DFT results

## Zr4Ti2VBi (Amm2)
DFT (r2SCAN) results
cell volume per atom: 20.6 Å^3/atom